Computed values

PBE0-D3(BJ) on r2SCAN+rVV10 geometries predicts that one CH4 molecule in amorphous As2Se3 (at one cell's bottleneck, centred 2.2 Å from the nearest atom of the undisturbed glass, closest contact H to As 2.57 Å) (remark: not checked against measurements; a learned potential made the glass; one of the path's saddles is unconfirmed, so the barrier may be too low; a lower path may be missing) has a barrier to permeation (highest point of the easiest path through the glass, relative to the free gas) of 1.00 eV and a barrier to diffusion (highest point of the easiest path through the glass, relative to the lowest site) of 1.22 eV.